Within GGA-PBEsol, a (110) surface slab of AgAl3Y4 (about 10 Å thick, with Ga for the outermost Al) is found to have an electron work function of 3.37 eV.
Within SevenNet-0+D3(BJ) (machine-learned potential), the (100) surface of Hg4ZnS5 (I-4m2) (4.1 Å film) is found to have a surface energy γ of 0.30 J m-2.
Y6Au5Sn (Cmmm) was studied in HSE06 (remark: doubtful: it includes the strain energy of another functional's geometry), where its heat of formation equals -0.88 eV/atom.
Within TM, a germanium-for-indium substitution in InN3Sc2 (P2/m) (1 in 4) (remark: doubtful: it includes the strain energy of another functional's geometry) is found to have a ΔE_sub of 0.98 eV.
BaCaP2Zn (Cmc2_1) was studied in r²SCAN, where its average electron effective mass equals 0.34 m₀.
Within r2SCAN+D3(BJ), Sb substituting for Mo (site 2 of 2) in WTiMo2S8 (Pmm2) (1 in 4) is found to have a ΔE_sub of 4.15 eV.
Within LAK, a (11-20)-oriented Be2MgP2 surface (P-3m1) (9.1 Å film) is found to have a valence band maximum below the vacuum level of 5.04 eV.
In3PtSc4 (P4/mmm) was studied in AM05, where its calculated band gap equals 0.00 eV.
The (110) surface of SrGeV2O8 (C2/m) (9.2 Å film) was studied in r²SCAN, where its CBM depth below vacuum equals 5.71 eV.
Within SG4, a sodium-for-strontium substitution (next to 4 Ag and 3 Ga) in AgGaSr2 (P2_1/m) (1 in 16) (remark: doubtful: it includes the strain energy of another functional's geometry) is found to have a ΔE_sub of 0.68 eV.
a (10-10)-oriented Cu2MgPd3 surface (P-3m1) (3.7 Å film) was studied in r2SCAN+SOC (remark: doubtful: it includes the strain energy of another functional's geometry), where its surface energy γ equals 1.77 J m-2.
An arsenic-for-nitrogen substitution in AuMn3N (Pm-3m) (1 in 8) was studied in MACE-MPA-0 (machine-learned potential) (remark: not the ground state), where its ΔE_sub equals 3.83 eV.
C2MoN2Zr3 (Cm) was studied in TM (remark: doubtful: it includes the strain energy of another functional's geometry), where its heat of formation equals -1.15 eV/atom.
Within r2SCAN-L, a bismuth-for-hafnium substitution (site 1 of 2) in Hf4Se10Ta (P-3m1) (6.25% Bi) is found to have a density of states within about 0.4 eV of the Fermi energy of 0.224 states/eV per atom.
Within r²SCAN, a molybdenum-for-calcium substitution in sodalite-type Al6Ca4O13 (1 in 8) is found to have a total spin moment per cell of 2 μ_B.
Al6Gd2YZn6 (Fmmm) was studied in MACE-MPA-0 (machine-learned potential), where its atomic volume equals 18.8 A^3/atom.
A gold-for-silver substitution (site 2 of 2) in AgAl5 (P3m1) (1 in 8) was studied in HSE06, where its ΔE_sub equals -0.50 eV.
Within GGA-PBEsol, a (100)-oriented AlCu2Zr5 surface (I4/mmm) (10.7 Å film) is found to have a density of states within about 0.2 eV of the Fermi energy of 1.053 states/eV per atom.
A neutral vacancy on the gallium sublattice (5-fold site) in Ca2Ga3Ir4Sn (P-4m2) (30-atom cell) was studied in r2SCAN+SOC, where its density of states within about 0.4 eV of the Fermi energy equals 0.512 states/eV per atom.
The (110) surface of BaScAgS2Se (Cmcm) (3.8 Å film) was studied in MS-B86bl, where its valence band maximum below the vacuum level equals 4.29 eV.
The (100) surface of Cs2MgBr4 (I4/mmm) (8.0 Å film) was studied in GGA-PBEsol, where its surface energy γ equals 0.18 J m-2.
Neutral antisite boron on the gallium sublattice in BGa2Ru2Y (P4/mmm) (24-atom cell, from the pure elements) was studied in SevenNet-0 (machine-learned potential), where its defect formation enthalpy ΔHf equals 0.71 eV.
a (11-20)-oriented FePdTe2 surface (P-3m1) (8.0 Å film) was studied in LDA, where its electron work function equals 4.86 eV.
RuOs2P12 (P-1) was studied in r²SCAN, where its heat of formation equals -0.49 eV/atom.